Simulation summary

At the G0W0@ωB97X-D3(BJ)//ωB97X-D3(BJ) level, gaseous SiFClBrI (name: bromochlorofluoroiodosilane) (remark: not checked against measurements) shows a BE of occupied level 10 (levels counted from the highest, degeneracies grouped) of 22.0 eV, a BE of occupied level 11 (levels counted from the highest, degeneracies grouped) of 25.0 eV, a BE of occupied level 12 (levels counted from the highest, degeneracies grouped) of 26.3 eV and a BE of occupied level 13 (levels counted from the highest, degeneracies grouped) of 38.0 eV.